Computed values

| compound | symmetry | system | functional | remark | result |
|---|---|---|---|---|---|
| L12 AgPt3 | - | Re substituting for Pt (Re_Pt), 1 in 24 | OFR2 | doubtful: it includes the strain energy of another functional's geometry | ΔE_sub 0.62 eV |
| InZnBa2 | - | thin (110)-oriented layer, about 14 Å thick, with Ca for the outermost Ba | HSE03 | - | density of states N(E) averaged over approximately EF ± 0.2 eV 0.701 states/eV per atom |
| Ag6Au3Cu | C2, No. 5 | - | PBEsol | doubtful: the k-mesh, or the interpolation on it, may be too coarse | density of states N(E) averaged over approximately EF ± 0.4 eV 0.263 states/eV per atom |
| HgSn2S3 | I4/mmm, No. 139 | neutral Sn on the S site (Sn_S) (next to 4 Hg and 2 Sn), 30-atom cell, from the pure elements | MACE-MPA-0 (machine-learned potential) | - | formation energy E_f -0.61 eV |
| ordered BeHg0.5Zn0.5Se2 | Cm, No. 8 | (010) facet, 9.7 Å film | TASK | - | IP 5.86 eV |
| murdochite-type MnMg6O8 | - | neutral O vacancy (V_O) (6-fold site), 30-atom cell, from the pure elements | LDA | doubtful: it includes the strain energy of another functional's geometry | formation energy E_f 7.30 eV |
| barium metaniobate | C2/m, No. 12 | (110) facet, 10.8 Å film | HSE06 | - | IP 7.60 eV |
| MnBaS2O8 | P321, No. 150 | neutral O vacancy (V_O) (4-fold site), 36-atom cell | r2SCAN+rVV10 | - | total magnetic moment per cell 15 μ_B; maximum site-projected spin moment 4.401 μ_B |